Calculated properties

Task: estimate the HSE06 result for the barium cobalt fluoride BaCoF4 (space group Cmc21, No. 36).
Answer: formation energy -3.29 eV/atom